{"formula": "CoCp(CO)2 adsorbed on Ir(111), with a quarter layer of O in fcc hollows (2×2)", "case": "non-dissociative adsorption, θ = 0.98 nm⁻²", "xc": "r2SCAN+rVV10", "remark": "at best metastable, as a reacted form is lower in r2SCAN+rVV10; a bond of the surface opens", "q_ads (Bader, net) [e]": 0.12, "ΔWF on adsorption [eV]": -0.97}
{"formula": "amorphous In-Ga-Zn oxide (In:Ga:Zn = 1:3:6)", "case": "O atom (bonded to 1 Ga and 2 Zn; 3.80 Å from the defect) at interstitial H (charge -1; as a hydroxyl; nearest metals Zn at 2.5 Å, Zn at 2.6 Å, In at 2.7 Å, In at 2.8 Å and In at 3.1 Å)", "xc": "r2SCAN", "remark": "not checked against measurements; a learned potential made the glass; metals trap two of the electrons, and in HSE06 such forms are almost never as stable as charge +1; without the cell's charged background, about 0.2 eV higher per unit of positive charge; with the core hole its sign may differ", "O 1s BE shift (initial state only) vs. mean O BE of the defect-free film [eV]": 0.08, "initial-state O 1s core-level shift (CLS) from the same atom's binding energy in the pristine structure [eV]": 0.10}
{"formula": "a-InGaZnO (In:Ga:Zn = 2:1:3)", "case": "In atom (bonded to 6 O; 3.86 Å from the defect) at interstitial H (charge -1; as a hydroxyl; nearest metals In at 2.5 Å, In at 2.5 Å, Zn at 2.9 Å, In at 2.9 Å and Zn at 3.0 Å)", "xc": "LAK on r2SCAN geometries", "remark": "such values missed their lab check, which had only other elements; a learned potential made the glass; metals trap two of the electrons, and in HSE06 such forms are almost never as stable as charge +1; includes a lasting rearrangement of the glass", "C_Q(¹¹⁵In) [MHz]": 140}
{"formula": "the aqueous cleavage of the Si-N bond of Si(OH)2F-NHSiH3 (a cluster model of silicon nitride) by H2F3⁻", "case": "3 further explicit waters, etchant at 1 mol/L, an alternative to the lowest path found, associative path", "xc": "ωB97M-V/SMD//B3LYP-D4", "remark": "this method missed its lab check; ωB97M-V's Si-N barriers are far below those from measured etch rates", "effective activation Gibbs energy at 25 °C (maximum rise above the lowest preceding minimum, reactants included) [kJ/mol]": 45.1}
{"formula": "chlorinated rutile TiO2(110), with 2.6 terminal Cl and 2.6 bridging Cl per nm²", "case": "surface Ti atom (bonded to 4 O and Cl, and to F of the adsorbate; 2.6 Å below the adsorbate-free surface's top heavy atom) beside reacted F2 (split into 2 × F (on Ti)), adsorbate coverage of 0.87 per nm²", "xc": "r2SCAN ΔSCF on r2SCAN+rVV10 geometries", "remark": "its lab check passed, but had no case like this; its calibration, in a metal, may not carry over; other products may be lower; less sure, as electrons probably drifted into a level that the hole pulls down; less sure for a transition metal in a compound", "Ti 2p3/2 core ionization energy (relative to the vacuum level of the surface with no adsorbate, calibrated using one experimental peak) [eV]": 464.35}
{"formula": "ferroelectric orthorhombic HfO2", "case": "vacant O site neighboring an Al dopant on a Hf site (Vac(O)–Al(Hf)), charge 0, spin 1/2, on the O site with 4 Hf at a mean 2.18 Å, about C1 symmetry, nucleus: Hf with 6 O at 2.03 to 2.21 Å, with the most spin", "xc": "PBEsol on HSE06 geometries", "remark": "hardly checked against measurements for such a metal; the electron may be partly the host's own; the orbital term is left out, and may be large; the isotropic part lacks core polarization", "isotropic hyperfine coupling constant of ¹⁷⁷Hf [MHz]": 147, "¹⁷⁷Hf anisotropic hyperfine parameter b (A∥ = a + 2b) [MHz]": 11.4}
{"formula": "protonolysis reaction IrCl(CO)3(g) + H2O2(g) → Ir(OOH)(CO)3(g) + HCl(g)", "xc": "r2SCAN-D4//ωB97X-D3(BJ)", "remark": "the same calculation in ωB97M-V missed its lab check on activation energies; the saddle lies below the separated products", "enthalpy barrier at 298 K with respect to the free reactants on the singlet potential energy surface [kJ/mol]": 39.7}
{"formula": "surface reaction H2O(ads) + F(ads) → HF(ads) + OH(ads) on Rh(100)", "xc": "harmonic transition-state theory on r2SCAN+rVV10//rev-vdW-DF2", "remark": "the same calculation in rev-vdW-DF2 missed its lab check on barriers; a lower minimum lies just before the saddle; no saddle was found on the path", "log10 k_fwd (s⁻¹ per site, unit coverages) at 200 °C": 11.4, "log10 k_fwd (s⁻¹ per site, unit coverages) at 300 °C": 11.8, "log10 k_fwd (s⁻¹ per site, unit coverages) at 400 °C": 12.2}
{"formula": "3C-SiC", "sg": "F-43m", "case": "Al on Si's site next to B on Si's site, 3C polytype, charge -1, spin 1/2, about Cs symmetry, nucleus: C with 3 Si at 1.85 to 1.87 Å and 1 Al at 1.98 Å, 3.39 Å from the atom with the most spin", "xc": "PBEsol on HSE06 geometries", "A_iso(¹³C) [MHz]": 2.72, "b(¹³C) (where A∥ = a + 2b) [MHz]": 3.22, "Voronoi atomic spin population ρ [electrons]": 0.029}
{"formula": "Ni2Si", "sg": "#62", "case": "interstitial S atom (S(i)), alternative low site, S in a 4 Ni + 2 Si environment, host Si displaced, 1.04 Å from the nearest perfect-lattice Si site", "xc": "PBEsol on rescaled r2SCAN geometries", "remark": "not checked against measurements; the small cell strains the interstitial, raising its energy", "energy above the r2SCAN ground-state configuration (S coordinated by 4 Ni and 2 Si, ZPE not included) [eV]": 0.10}
{"formula": "Al(CH3)2Cl* → Al(CH3)Cl* + CH3* on the (001) face of θ-CuAl2, Al-terminated, with 2.2 hfac nm⁻² preadsorbed", "case": "1.83 nm² cell, hfac: hexafluoroacetylacetonate", "xc": "optB88-vdW//rev-vdW-DF2", "remark": "the same calculation in rev-vdW-DF2 missed its lab check on clean surfaces' barriers; the layer has a lower arrangement that the search missed; counts from the reactant's rearranged layer; the top may be too high, as its layer is in a higher form than the reactant's; the search may have missed a lower arrangement of the layer", "Ea,app (from the gas-phase reactant) [eV]": -0.51}
{"formula": "the reaction SiCl4* → SiCl3* + Cl* on Co/Si-terminated CoSi(100) precovered with 3.4 PF3 per nm²", "case": "1.17 nm² cell", "xc": "rev-vdW-DF2", "remark": "this method missed its lab check on clean surfaces' barriers; any barrier to entering the layer is left out; DFT didn't follow the whole path", "Ea,app (from the gas-phase reactant) [eV]": -0.22}
{"formula": "bare rutile GeO2(110)", "case": "recoil ejection of Ge from the surface, kick along the outward normal to the Ge atom, which has 6 Ge-O bonds to the surface and lies 1.09 Å below the highest atom, 1.07 nm² cell at 0 K, one trajectory after a recoil of 9.053 eV, the departing fragment being the kicked atoms with any ligands that hung on them, less any that have broken away", "xc": "r2SCAN molecular dynamics", "remark": "may be off, as the trajectory didn't conserve energy well", "magnetic moment within the departing fragment's atomic spheres at 195.11 fs [Bohr magnetons]": 0.00}
{"formula": "8-formula-unit BaTiO3 perovskite supercell with 1 La substituted for Ba and 1 Ga for Ti", "case": "single SQS realization in space group R3m, no external stress, a ≤ b ≤ c in the pseudocubic frame", "xc": "LDA", "remark": "the same calculation in r2SCAN+rVV10 missed its lab check; the cell is polar, so this may be a frozen ferroelectric's response", "frequency of the a-polarised soft phonon [cm^-1]": 79, "soft-mode frequency along the b axis [cm^-1]": 79, "soft phonon frequency for polarization along c [cm^-1]": 79, "soft-mode fraction of the ionic dielectric constant along a": 0.26, "Δε_soft/ε_ion along b": 0.26, "fraction of the c-axis ionic permittivity due to the soft mode": 0.26}
{"formula": "a-InGaZnO (In:Ga:Zn = 2:1:1)", "case": "In atom (bonded to 5 O; 3.90 Å from the defect) at an O vacancy with one H 2.1 Å away (charge -1; as H on metal; the missing O was bonded to 2 Ga and 1 Zn; the metals nearest to the vacant site are Ga at 1.6 Å, Zn at 1.9 Å, Ga at 1.9 Å, Ga at 2.7 Å and Zn at 3.4 Å)", "xc": "HSE06 on r2SCAN geometries", "remark": "such values missed their lab check, which had only other elements; a learned potential made the glass; it may ionize in a larger cell; metals trap two of the electrons, and in HSE06 such forms are almost never as stable as charge +1", "C_Q(¹¹⁵In) [MHz]": -177}
{"formula": "tetragonal (P42/nmc) HfO2 with Tb on 6.25% of the cation sites and compensating vacancies on 1.56% of the O sites", "case": "stress-free, one quasi-random Hf30Tb2O63 cell", "xc": "HSE06", "remark": "the same calculation in r2SCAN+rVV10 missed its lab check; the tetragonal cell is distorted, and is tetragonal only on average; functionals disagree widely", "direction-averaged clamped-strain static permittivity": 39.6, "smallest principal component of the clamped static dielectric tensor": 20.9, "middle eigenvalue of the static dielectric tensor at fixed strain": 40.2, "largest principal static dielectric constant at fixed strain": 57.7}
{"formula": "single Cr_ad on clean W2N(001) (β-Mo2N type, tetragonal)", "xc": "r2SCAN+rVV10", "remark": "this method missed its lab check on metal adatoms; the adatom is metastable, as it's lower once it enters or rearranges the surface; the slab's magnetism may be an artefact; the surface is metastable, as it has a lower form", "atomic adsorption energy with respect to the isolated atom (negative means binding) [eV]": -2.822}
{"formula": "a-InGaZnO (In:Ga:Zn = 1:4:1)", "case": "O atom (bonded to 1 In and 2 Ga; 3.74 Å from the defect) at an O vacancy (charge +2; the missing O was bonded to 3 Ga; nearest metals Ga at 2.4 Å, Ga at 2.7 Å, Ga at 2.9 Å, Ga at 3.3 Å and Ga at 3.5 Å)", "xc": "r2SCAN", "remark": "such values missed their lab check; a learned potential made the glass", "NQCC C_Q for ¹⁷O [MHz]": 4.76, "EFG asymmetry parameter η": 0.58}
{"formula": "amorphous Ta48Al12N40", "case": "melt-quenched", "xc": "PBEsol", "remark": "a learned potential made the glass", "Al-to-closest-Al separation (typ.) [Å]": 2.79, "typical interatomic distance from aluminum to the closest nitrogen [Å]": 1.96, "typical interatomic distance from aluminum to the closest tantalum [Å]": 2.74, "N-to-closest-N separation (typ.) [Å]": 2.72, "typical interatomic distance from nitrogen to the closest tantalum [Å]": 2.06, "Ta-to-closest-Ta separation (typ.) [Å]": 2.82}
{"formula": "amorphous GaZnO_x (Ga/Zn = 1/2)", "case": "Zn atom (bonded to 4 O; 3.97 Å from the defect) at an O vacancy holding one H (charge +1; as H on metal; the missing O was bonded to 2 Ga and 1 Zn; nearest metals Zn at 1.9 Å, Ga at 2.0 Å, Ga at 2.4 Å, Zn at 3.2 Å and Ga at 3.3 Å)", "xc": "r2SCAN", "remark": "such values missed their lab check; a learned potential made the glass", "QCC C_Q for Zn-67 [MHz]": 18.7, "EFG asymmetry parameter η": 0.57}
{"formula": "intermediate of the gas-phase ligand exchange PtH2(MeCp)(CH3) + AlH3 → PtH3(MeCp) + AlH2(CH3)", "case": "singlet, with both the reactant and the product bonds", "xc": "r2SCAN-D4//ωB97X-D3(BJ)", "remark": "not checked against measurements", "enthalpy at 298 K with respect to the infinitely separated reactants [kJ/mol]": -52.0}
{"formula": "reaction Al(C2H5)3* → Al(C2H5)2* + C2H5* on Al-terminated RuAl(100) precovered with 2.5 (EtCp) per nm²", "case": "slab area 1.61 × 10⁻¹⁴ cm² per cell", "xc": "harmonic transition-state theory on rev-vdW-DF2", "remark": "this method missed its lab check on clean surfaces' barriers; the barrier may be far too high, as the path may not begin at the reactant's lowest pose; the layer rearranges into a higher form than its reference, and a lower one may exist; the search may have missed a lower arrangement of the layer; any barrier to entering the layer is left out; no saddle, and the path may rise further; may be too fast, as any rise to the separated fragments isn't counted", "log10 of the reactive uptake coefficient at 300 °C, excluding site blocking by the layer": -9.4}
{"formula": "α-Ge", "case": "interstitial O atom (O(i)), in the lowest-energy configuration along its migration path", "xc": "DD-r2SCAN", "remark": "the same calculation in r2SCAN missed its lab check", "lowest eigenvalue of the elastic dipole tensor in charge state 0 (positive for lattice expansion) [eV]": 2.5, "intermediate eigenvalue of the elastic dipole tensor in charge state 0 (positive for lattice expansion) [eV]": 2.6, "largest principal value of the elastic dipole tensor in charge state 0 (positive for lattice expansion) [eV]": 13.8}
{"formula": "solid Sn(tBu)2(OAc)2", "case": "molecular crystal, SG P21/c, 4 f.u./primitive cell", "xc": "rev-vdW-DF2", "remark": "this method missed its lab check on differences between like compounds; this functional's sublimation energies depend on the pseudopotentials", "enthalpy change on sublimation at 298 K [kJ/mol]": 107.3}
{"formula": "α-quartz SiO2(10-10) with 7.6 vicinal silanols per nm²", "case": "recoil ejection of Si(OH) from the surface, kick along the outward normal to the group Si(OH) as a whole, which has 3 Si-O bonds to the surface and whose Si lies 1.35 Å below the highest atom, 1.31 nm² cell at 0 K", "xc": "r2SCAN+rVV10 on r2SCAN geometries", "remark": "not checked against measurements", "ΔE for removal of neutral Si(OH) to infinity (all atoms frozen) [eV]": 16.71}
{"formula": "reaction Ni(CH2CHCH2)(Cp)* → Ni(CH2CCH2)(Cp)* + H* on Si-terminated NiSi2(111) precovered with 5.2 I per nm²", "case": "slab area 1.15 × 10⁻¹⁴ cm² per cell", "xc": "rev-vdW-DF2", "remark": "this method missed its lab check on clean surfaces' barriers", "forward activation barrier from the adsorbed reactant [eV]": 1.07}
{"formula": "GaN", "sg": "#216", "case": "sheared along [1-10] on (111), cell otherwise free to relax", "xc": "PBEsol", "true shear stress at a shear strain of 1.4% [GPa]": 1.07, "true shear stress at a shear strain of 3.5% [GPa]": 2.66, "true shear stress at a shear strain of 7% [GPa]": 5.20, "true shear stress at a shear strain of 10.5% [GPa]": 7.50, "true shear stress at a shear strain of 14% [GPa]": 9.50, "true shear stress at a shear strain of 17.5% [GPa]": 11.2}
{"formula": "CH3N(CH)CH2CH2N(CH3)CH3 on Al-terminated Ni2Al3(10-11)", "xc": "r2SCAN+rVV10//rev-vdW-DF2", "remark": "the same calculation in rev-vdW-DF2 missed its lab check", "formation energy relative to CH4(g), NH3(g) and H2(g) [eV]": 5.26}
{"formula": "MoN", "sg": "Pnma", "case": "Fe migration by the vacancy mechanism, on Mo's site, paired with a vacancy of Mo, axes b < c < a", "xc": "r2SCAN", "remark": "this method missed its lab check; the perfect host can distort, which makes this less sure", "extrinsic diffusion activation energy (fixed vacancy concentration) [eV]": 2.21}
{"formula": "formation of RhH2(SH)(CO)3 from RhH(CO)3 and H2S by gas-phase oxidative addition", "xc": "r2SCAN-D4//ωB97X-D3(BJ)", "remark": "the same calculation in ωB97M-V missed its lab check on activation energies", "enthalpy barrier at 298 K with respect to the free reactants on the singlet potential energy surface [kJ/mol]": 15.5}
{"formula": "alpha-Al2O3", "sg": "R-3c", "case": "F on O's site next to Hf on Al's site, charge +1, spin 1/2, about C1 symmetry", "xc": "PBEsol on HSE06 geometries", "sum of Al atomic spin populations [electrons]": 0.17, "sum of F atomic spin populations [electrons]": 0.10, "sum of Hf atomic spin populations [electrons]": 0.49, "sum of O atomic spin populations [electrons]": 0.24}
{"formula": "a-InGaZnO4 (low density, 4.75 g/cc)", "case": "O atom (of a hydroxyl; neighbours Ga at 1.87 Å (which has 4 O), In at 2.19 Å (6 O), In at 2.60 Å (5 O); H at 0.993 Å; 0.99 Å from the defect) at interstitial H (charge +1; as a hydroxyl; nearest metals Ga at 2.3 Å, Ga at 2.6 Å, In at 2.7 Å, Ga at 2.9 Å and Ga at 3.1 Å), broadening width 1 eV, energies corrected to reproduce the experimental peak in ZnO", "xc": "LAK with a full core hole on r2SCAN geometries", "remark": "not checked against measurements; a learned potential made the glass; includes a lasting rearrangement of the glass", "absolute height of the 1st of 3 peaks in the oxygen K-edge absorption spectrum [Mb]": 1.10, "peak absorption cross section at the oxygen K edge (2nd peak out of 3) [Mb]": 1.09, "σ_abs at the 3rd of 3 O K-edge peaks [Mb]": 0.47}